Calculated properties

r²SCAN+rVV10 run on amorphous HfO2 (6.7 OH/nm²), etch step *Hf + *OH + HF(g) + HF(g) → *Hf-F + HF(g) + H2O(g) (HF turning OH into H2O, with a second HF as the proton's relay), 1.19 nm² supercell (remark: one patch of a glass that a learned potential made) finished: zero-point correction to the co-adsorption energy of both molecules before reaction = 0.16 eV, zero-point correction to the reaction energy (from the separated reactants to the separated products) = 0.01 eV
r2SCAN run on amorphous indium gallium oxide with an atomic In:Ga ratio of 2:1, O atom (bonded to 1 In and 2 Ga; 3.24 Å from the defect) at an O vacancy holding one H (charge -1; as H on metal; the missing O was bonded to 2 In and 2 Ga; nearest metals In at 1.9 Å, Ga at 2.1 Å, In at 2.2 Å, Ga at 2.3 Å and Ga at 3.4 Å) (remark: such values missed their lab check; a learned potential made the glass; it may ionize in a larger cell; metals trap two of the electrons, and in HSE06 such forms are almost never as stable as charge +1; includes a lasting rearrangement of the glass) finished: quadrupole coupling C_Q of ¹⁷O = 4.77 MHz, field-gradient asymmetry η = 0.47
rev-vdW-DF2 run on Nb substituting for one Rh atom in the first layer of the Rh(110) surface (remark: this method missed its lab check on pure metals) finished: substitution energy (Nb taken from solid Nb, Rh returned to solid Rh) = -1.69 eV, segregation energy (from the like site 5.2 Å deep, negative if this site is favored) = 0.20 eV
PBEsol ΔSCF on r²SCAN geometries run on tetragonal SrTiO3 (space group I4/mcm), Ta on Ti's site, charge +1, atom: O with 1 Ta at 1.97 Å, 1 Ti at 2.00 Å and 4 Sr at 2.67 to 2.94 Å, 2.0 Å from the defect (remark: such values missed their lab check) finished: core-level O 1s binding-energy shift (relative to the same site in the perfect crystal) = 0.37 eV, core-level O 1s binding-energy shift (relative to the mean over O's sites in the perfect crystal) = 0.36 eV